First-principles data

According to PBEsol on HSE06 geometries, Os_Hf in monoclinic HfO2 (charge +1, spin 3/2, about C1 symmetry, nucleus: O with 1 Os at 1.95 Å and 2 Hf at 2.19 to 2.22 Å, 1.95 Å from the atom with the most spin) has an isotropic hyperfine interaction with the oxygen-17 nucleus of -1.29 MHz, an A_dip(¹⁷O) (A∥ = A_iso + 2A_dip) of -5.00 MHz, a ¹⁷O C_Q of -4.36 MHz and an integrated spin magnetization in the atom's Voronoi volume of 0.198 electrons.